Computed values

At the HSE06 on r²SCAN+rVV10 geometries level, a substrate-free Hf0.5Zr0.5O2 film 8 cation layers thick, cut parallel to the (001) plane of the tetragonal P42/nmc crystal (indexed on a 3.6 × 3.6 × 5.2 Å cell, Hf and Zr in alternate planes, in-plane lattice relaxed, with areas as cut, bare) (remark: not checked against measurements; the film left that phase as it relaxed, and what it became depends on the search; the k-mesh can miss a band edge) shows a mean IE of the two faces of 9.09 eV, an electron affinity χ (two-surface average) of 3.54 eV and a calculated electronic band gap (counting any surface states) of 5.56 eV.

At the transition-state theory on RPBE-D3(0) on r²SCAN+rVV10 geometries level, a single Cl2 molecule on pristine unsupported hexagonal BL SiO2 (remark: not checked against measurements; rough, by a factor of ten or more; no tunnelling) shows a base-10 logarithm of the membrane-crossing rate per opening in s⁻¹ from the gas phase at 1 bar and 25 °C of -30.3 and a base-10 logarithm of the membrane-crossing rate per opening in s⁻¹ from the gas phase at 1 bar and 400 °C of -11.3.

According to ωB97M-V with measured sublimation enthalpies, the reaction RhCl(PF3)2(g) + 2 O3(g) → Rh(s) + 2 POF3(g) + 1/2 Cl2(g) + 2 O2(g) (remark: this method missed its lab check) has a ΔH(298 K) of reaction of -9.24 eV.

At the DD-r²SCAN level, a Be-for-Hf substitution in monoclinic HfO2 (total magnetic moment 1 μB for q = -1 and 0 μB for q = -2) (remark: it has rearranged away from the named sites; one charge is never the lowest (negative U); such barriers missed their lab check, and real ones can be far lower) shows a classical electron-capture energy barrier from the crossing of the configuration-coordinate curves, initial charge -1 of 1.98 eV.

According to RPBE//r²SCAN+rVV10, the etch step *NH + HBr(g) → Br (on 1 Si) + *NH-H (HBr splitting its H-Br bond; once the site has reacted with 1 HBr) on bare (10-10) surface of β-Si3N4 (simulation box with 1.32 nm² in-plane area) (remark: not checked against measurements; a barrierless path may exist) has an activation barrier relative to the adsorbed reactants of 0.08 eV and a saddle-point energy relative to the separated-reactant asymptote of -0.01 eV.

At the PBE0-D3(BJ)//ωB97X-D3(BJ) level, the gas-phase silylation Rh(CH2CHCH2)3 + Si2H6 → Rh(CH2CHCH2)2(SiH3) + SiH3CH2CHCH2 (remark: not checked against measurements) shows a reaction enthalpy ΔHr (298 K) of -46.3 kJ/mol.

According to r²SCAN-D4/SMD//B3LYP-D4, the process NH3 + SiH(OSiH3)3 → Si(NH2)(OSiH3)3 + H2 in the aqueous phase (undissociated species, c = 1 mol/L, pure H2O as implicit solvent only) (remark: checked against only a few measurements) has a change in Gibbs energy on reaction at 25 °C of -45.1 kJ/mol.

At the r²SCAN-D4/SMD//B3LYP-D4 level, the attack of HF2⁻ on Si(OH)3-OTi(OH)3 (a cluster representing titanium silicate) that breaks the Si–O bond in water (1 M etchant, 3 more waters treated explicitly, associative channel, distinct from the lowest-lying path found) (remark: this method missed its lab check; the metal has fewer neighbors than in many solids, so may react far more easily than its film; the metal may hold too few waters; forms with a further bridge, which can be much lower, were left out) shows an effective activation Gibbs energy at 25 °C (maximum rise above the lowest preceding minimum, reactants included) of 57.0 kJ/mol.